Simulation summary

ordered Zr0.5Ti0.5Si2 [#51]; r2SCAN+D3(BJ); formation enthalpy: -0.6 eV per atom
Ba2Sr2SnS5 [Cm]; r²SCAN; formation enthalpy: -2.0 eV per atom
RbCl3 [#166]; r²SCAN; formation enthalpy: -1.2 eV per atom
La4Y4Sc [I4/mmm]; PET-MAD-S 1.6 (machine-learned potential); formation enthalpy: 0.0 eV per atom
Ru2Pt2NiAl5 [#123]; MACE-MPA-0 (machine-learned potential); formation enthalpy: -0.8 eV per atom
RhSbSe4 [#12], freestanding sheet, 1-layer slab; N12 (remark: doubtful: it includes the strain energy of another functional's geometry); formation enthalpy: -0.3 eV per atom
ordered In0.6Ga0.2Al0.2Sb [#44]; LDA (remark: doubtful: it includes the strain energy of another functional's geometry); formation enthalpy: -0.1 eV per atom
TeSePtS6 [#8]; r2SCAN+D3(BJ); formation enthalpy: -0.1 eV per atom
InGa2BAs4 [R3m]; HSE06 (remark: doubtful: it includes the strain energy of another functional's geometry); formation enthalpy: -0.1 eV per atom
TaNbN [P21/m]; r²SCAN; formation enthalpy: -0.9 eV per atom
BiSbSTe2 [#8], freestanding sheet, 1-layer slab; PET-OMAD-S+D3(BJ) (machine-learned potential); formation enthalpy: -0.1 eV per atom
Mg4AgIn5 [P4/mmm]; r²SCAN; formation enthalpy: -0.1 eV per atom
barium disilicide (BaSi2) [#62]; LDA (remark: doubtful: it includes the strain energy of another functional's geometry); formation enthalpy: -0.4 eV per atom [observed: formation enthalpy = -36.6 kcal/mol, or -0.529 eV/atom (298 K)]
In3Ga4PAs6 [#8]; SevenNet-l3i5 (machine-learned potential); formation enthalpy: -0.3 eV per atom
Ta3VPt4 [#42]; SevenNet-0 (machine-learned potential); formation enthalpy: -0.7 eV per atom
ScBi3Se6 [#11]; HSE06 (remark: doubtful: it includes the strain energy of another functional's geometry); formation enthalpy: -0.7 eV per atom